| Formula | Case | Method | Length of the Ir–Cl bond that is cleaved in the reaction [Å] | Ir-Cl Mayer bond order (bond broken by the reaction) | Length of the Si–I bond that is cleaved in the reaction [Å] | Si-I Mayer bond order (bond broken by the reaction) | Ir-I bond distance (bond that forms during the reaction) [Å] | MBO(Ir–I) for the bond formed during the reaction |
|---|---|---|---|---|---|---|---|---|
| precursor complex in the gas-phase ligand metathesis of IrCl3 with SiH2I2 giving IrCl2I and SiH2ClI | triplet state | ωB97X-D3(BJ) | 2.27 | 0.93 | 2.45 | 1.05 | 2.82 | 0.41 |